DFT results

r2SCAN ΔSCF run on amorphous InGaZnO4 (cooled at 270 K/ps), hydroxyl's O at interstitial H (charge -1; with two electrons trapped on metals) (remark: a learned potential made the glass; without the cell's charged background, about 0.2 eV higher per unit of positive charge; some sites may ionize in a larger cell; some sites aren't minima in HSE06; most sites include a lasting rearrangement of the glass; most sites are probably less stable than at charge +1) finished: site-averaged O 1s CLS (32 sites, site BE minus mean O BE in the defect-free film) = 1.16 eV, O 1s core-level binding energy shift relative to the O average in the defect-free film (minimum over 32 sites) = 0.00 eV, highest O 1s core-level shift among 32 sites, relative to the mean O 1s binding energy of the defect-free film = 2.09 eV, average O 1s BE shift for the 3 sites with 2 Ga and 1 Zn nearest neighbors (vs. the O mean in the defect-free film) = 1.87 eV, O 1s BE shift vs. the defect-free film's O mean (average of the 4 sites with 2 In as bonded neighbors) = 0.33 eV, average O 1s BE shift for the 5 sites with 2 In and 1 Zn nearest neighbors (vs. the O mean in the defect-free film) = 0.95 eV
HSE06-D3(BJ)//r2SCAN+rVV10 run on amorphous HfO2 with 6.7 OH per nm², HfCl4 adsorbed on a full inhibitor layer of trimethoxy(propyl)silane (bound by Si(nPr)(OMe)3 + H* → SiC5H13O2* + CH4O; 2.5 per nm²), 1.19 nm² cell (remark: not checked against measurements; includes a rearrangement of the surface; it binds more strongly between the inhibitors; one patch of a glass that a learned potential made) finished: adsorption energy of the intact molecule, negative when bound = -1.10 eV
r²SCAN run on non-crystalline In–Ga–Zn oxide with [In]:[Ga]:[Zn] = 5:1:3, O atom (bonded to 2 In and 1 Zn; 3.05 Å from the defect) at interstitial H (charge -1; as a hydroxyl; nearest metals Zn at 2.6 Å, In at 2.8 Å, In at 2.9 Å, In at 3.1 Å and In at 3.1 Å) (remark: not checked against measurements; a learned potential made the glass; metals trap two of the electrons, and in HSE06 such forms are almost never as stable as charge +1; includes a lasting rearrangement of the glass; without the cell's charged background, about 0.2 eV higher per unit of positive charge; with the core hole its sign may differ) finished: O 1s binding energy shift in the initial-state approximation, relative to the O mean in the pristine film = -0.23 eV, defect-induced initial-state shift in the O 1s binding energy of the same atom = -0.01 eV
PBE0-D3(BJ) on r2SCAN+rVV10 geometries run on amorphous Nb2O5, one He atom, at one cell's lowest site, centred 2.95 Å from the nearest atom of the undisturbed glass, closest contact He to O 2.95 Å (remark: not checked against measurements; a learned potential made the glass) finished: insertion energy (from the gas phase, negative when bound) = -0.04 eV
B2GP-PLYP-D3(BJ)//ωB97X-D3(BJ) run on gaseous MoBr(CO)3⁺, triplet, cation of: bromotricarbonylmolybdenum (remark: the singlet is spin-contaminated, so the true gap is probably about twice this) finished: ΔE(triplet → singlet) excluding zero-point energy = 0.20 eV
ωB97M-V//ωB97X-D3(BJ) run on the gas-phase dissociation SiH(vinyl) → SiH + C2H3 (remark: not checked against measurements) finished: bond cleavage energy at 0 K = 3.66 eV
r²SCAN run on amorphous In-Ga-Zn oxide (In:Ga:Zn = 3:1:1), O atom (neighbours Zn at 1.99 Å (which has 4 O), In at 2.12 Å (6 O), In at 2.16 Å (5 O), In at 2.34 Å (5 O); 2.47 Å from the defect) at interstitial H (charge -1; as H on metal; nearest metals In at 1.9 Å, In at 2.1 Å, In at 2.9 Å, In at 3.2 Å and In at 3.7 Å) (remark: such values missed their lab check; a learned potential made the glass; usually not the lowest form at this charge; includes a lasting rearrangement of the glass) finished: ¹⁷O C_Q = 4.49 MHz, EFG tensor asymmetry = 0.06
r²SCAN run on O_i point defect near the interface of a-HfO2 on a-In3GaZn2O8, 0.4 Å into the amorphous In3GaZn2O8 from interface 1, bonded to 1 Hf + 1 O + 2 Zn at charge 0, bonded to 2 In + 2 Zn at charge -2 (remark: one site in one model; not converged with the cell's size; the same calculation in HSE06 missed its lab check) finished: disproportionation energy U_eff for 2 D^q → D^(q+1) + D^(q−1), q = -1 = -0.52 eV
HSE06 (relaxed in HSE06) run on H interstitial in amorphous In2O3, 180-atom sample no. 3 (remark: a learned potential made the glass; the activation energy is too high, to judge by measurements) finished: activation energy for long-range migration out of the deepest trap site, charge +1 = 1.41 eV
transition-state theory on r2SCAN+rVV10 run on a-Si3N4 with 4.3 NH2/nm² and 4.3 NH/nm², methoxo(methyl)bis(methylcyclopentadienyl)hafnium adsorbed, 1.16 nm² cell (remark: not checked against measurements; one patch of a glass that a learned potential made; the slab has a lower form) finished: Arrhenius activation energy E_a,des for desorption of the intact molecule, T = 250 °C = 0.93 eV, log10 of the pre-exponential factor for molecular desorption in s⁻¹ at 250 °C = 19.7, log10 of the molecular desorption rate constant in s⁻¹ at 150 °C = 8.5, log10 of the molecular desorption rate constant in s⁻¹ at 250 °C = 10.7, log10 of the molecular desorption rate constant in s⁻¹ at 350 °C = 12.1, log10 of the molecular desorption rate constant in s⁻¹ at 450 °C = 13.1
r²SCAN run on In-Ga-O in the amorphous phase (In:Ga at. ratio 1:5), Ga atom (bonded to 4 O at 1.84 to 1.89 Å) (the lower in coupling of 2 such), defect-free, quenched sample 1 (remark: such values missed their lab check; a learned potential made the glass) finished: C_Q(⁷¹Ga) = -3.6 MHz, EFG tensor asymmetry = 0.87
RPBE//rev-vdW-DF2 run on SiH3CH3 adsorbate on W(110) (remark: the same calculation in rev-vdW-DF2 missed its lab check) finished: chemisorption or physisorption energy (negative if bound) = -2.15 eV, formation energy w.r.t. CH4(g) + SiH4(g) + H2(g) = -1.83 eV
HSE run on HfZrO4 (P2_1, #4), tungsten on the hafnium site (W(Hf)), an ordered alloy (remark: spin-orbit coupling matters here, and is left out; less sure for a partly filled d or f shell; the host's gap may be too narrow) finished: transition level ε(2+/+) measured from the VBM = 3.07 eV, transition level ε(2+/+) measured down from the CBM = 2.67 eV, transition level ε(+/0) measured from the VBM = 3.44 eV, transition level ε(+/0) measured down from the CBM = 2.30 eV, transition level ε(0/−) measured from the VBM = 4.73 eV, transition level ε(0/−) measured down from the CBM = 1.01 eV
r2SCAN+rVV10 run on Be and Si co-doped wurtzite AlN (12.5% and 12.5% of cation sites, respectively), stress-free, one quasi-random Al36Be6Si6N48 cell finished: cell volume per cation = 19.78 Å3, c/a = 1.605, mean u parameter = 0.3815
r2SCAN+rVV10//rev-vdW-DF2 run on CHCHO adsorbate on Mo(111) (remark: the same calculation in rev-vdW-DF2 missed its lab check) finished: formation energy w.r.t. CH4(g) + H2O(g) + H2(g) = 1.13 eV
optB88-vdW//rev-vdW-DF2 run on reaction Al(acac)Cl2* → AlCl2* + acac* on Al-terminated θ-CuAl2(001), acac: acetylacetonate (remark: this method puts whole depositions too far uphill; an adsorbate has partly split; the surface itself rearranges) finished: ΔE_r (each adsorbed species calculated separately) = 0.29 eV
ωB97X-D3(BJ) run on the reactant complex of the gas-phase protolysis NbF5 + HCOOH → Nb(HCOO)F4 + HF, singlet finished: hydrogen–fluorine distance for the bond that the reaction forms = 1.64 angstrom, Mayer bond order of the new H–F bond made by the reaction = 0.09
rev-vdW-DF2//r2SCAN+rVV10 run on SiH4 adsorbed on hydroxylated rutile SnO2(110), with 4.7 terminal OH and 4.7 bridging OH per nm², coverage 0.78 per nm², intact (remark: not checked against measurements; depends on the slab's thickness) finished: E_slab+ads − E_slab − E_ads,free = -0.21 eV
r2SCAN-D4//ωB97X-D3(BJ) run on gaseous W(NH2)2, name: diamidotungsten (remark: not checked against measurements) finished: negative-ion vertical detachment energy = 0.52 eV
LAK on r2SCAN geometries run on amorphous In-Ga-Zn oxide (In:Ga:Zn = 2:1:3), In atom (bonded to 6 O at 2.09 to 2.39 Å), defect-free, quenched sample 1 (remark: such values missed their lab check, which had only other elements; a learned potential made the glass) finished: C_Q(¹¹⁵In) = 109 MHz
DD-RSH-CAM run on α-SnO, sodium on the tin site (Na(Sn)) finished: distance between Na and its nearest neighbor O in the -1 charge state = 2.29 angstrom, Na off-site displacement, q = -1 = 0.14 angstrom
HSE run on model 2 of an amorphous SiO2 film on amorphous InGaZnO4, added N atom (bonded to 1 O at 1.24 Å and 2 Zn at 2.07 to 2.10 Å; 1.3 Å into the amorphous InGaZnO4 from the interface) at N on O's site with added H (charge +4; spin moment 2 μB; 2.6 Å into the amorphous InGaZnO4 from the interface) in a stack (remark: one small model of the interface; includes a wider rearrangement of the stack) finished: IAO atomic charge of nitrogen in the electronic ground state = -0.36 e
r2SCAN+rVV10 run on wurtzite AlN with Be on 25% of the cation sites and Ge on 25% of the cation sites, stress-free, one quasi-random Al24Be12Ge12N48 cell (remark: not checked against measurements) finished: a-axis lattice constant = 3.043 angstrom, c lattice parameter = 4.917 angstrom
GGA-PBEsol run on (2×1) Si(001) with H termination everywhere else, band of the Si-Cl stretch of Cl bonded to Si (mixed with the motion of the slab's own bonds; one mode per cell) at the reacting site before the step Cl* + H* → HCl(g) (with one atom from each of two neighbouring top atoms that aren't dimerised (SiH-Cl and GeH-H); each site atom also has an outer H), 2.4 nm² cell (remark: not checked against measurements; rough, from few k-points) finished: I_IR per cell (in-plane, x + y) = 8.6 km/mol